crystal; space group; system; functional; remark; result
Si self-diffusion along the Σ5 (310)[001] symmetric tilt grain boundary in diamond-cubic Si; -; charge 0; r2SCAN; not checked against measurements; formation energy of the Si self-interstitial 2.87 eV
reaction Mo(N(CH3)2)4(g) → Mo(s) + 4 HCN(g) + 4 H2(g) + 4 CH3(g); -; -; ωB97M-V with measured sublimation enthalpies; this method missed its lab check; reaction enthalpy at 298 K 10.53 eV
the gas-phase reaction Pt(MeCp)Me3 + H2 → Pt(MeCp)HMe2 + CH4; -; -; PBE0-D3(BJ); "not checked against measurements; oxidative addition wasn't searched"; "activation enthalpy at 298 K (one step, from separated reactants) 160.2 kJ/mol; activation entropy at 298 K and 1 bar (one step, from separated reactants) -116 J/(mol K)"
gas-phase dissociative electron attachment e⁻ + Si(NHtBu)2 → Si(NHtBu)⁻ + NHtBu; -; -; r²SCAN-D4//ωB97X-D3(BJ); "not checked against measurements; a ground state's spin is unsure"; thermochemical threshold energy at 0 K 3.48 eV
SiC; P6_3mc; V substituting for Si at the C-core basal-plane 90° Shockley partial, 4H polytype, Burgers vector 1/3⟨1-100⟩, line along ⟨11-20⟩, glide plane (0001), core structure: glide set, with the double-period reconstruction, one defect per 12.3 Å of line; HSE06 on r²SCAN geometries; not checked against measurements; "most stable charge state (at the core, Fermi level at mid-gap) 0.00 e; most stable charge state (in the bulk, Fermi level at mid-gap) 0.00 e; transition level above the bulk valence band (+1/0, at the core) 0.74 eV; transition level above the bulk valence band (0/-1, at the core) 1.85 eV; transition level above the bulk valence band (+1/0, in the bulk) 1.05 eV; transition level above the bulk valence band (0/-1, in the bulk) 1.96 eV"
aminated m-HfO2(001) (3.8 μ-NH2 and 3.8 μ-OH per nm²); -; inhibitor layer of aniline (bound by aniline + NH2* → C6H6N* + NH3), 1.06 nm² cell; ωB97M-V//r²SCAN+rVV10; "r2SCAN+rVV10 missed its lab check on layers' densities and losses; the slab has a lower form"; saturation coverage (until sites run out or further molecules gain over 0.5 eV less than the first) 3.8 molecules per nm²
the aqueous equilibrium [TiCl5(H2O)]⁻ + Cl⁻ ⇌ [TiCl6]²⁻ + H2O; -; -; ωB97M-V/C-PCM//B3LYP-D4 with no outer waters; the same calculation in ωB97M-V/SMD missed its lab check; log10 of the binding constant at 25 °C 1.2
a-Ga-Zn-O (cation ratio Ga:Zn = 1:2); -; "O atom (bonded to 1 Ga and 3 Zn; 3.34 Å from the defect) at interstitial H (charge -1; as a hydroxyl; nearest metals Zn at 2.3 Å, Zn at 2.4 Å, Ga at 2.6 Å, Ga at 2.6 Å and Ga at 2.9 Å)"; HSE06 on r²SCAN geometries; "such values missed their lab check; a learned potential made the glass; metals trap two of the electrons, and in HSE06 such forms are almost never as stable as charge +1"; quadrupole coupling C_Q of ¹⁷O 1.80 MHz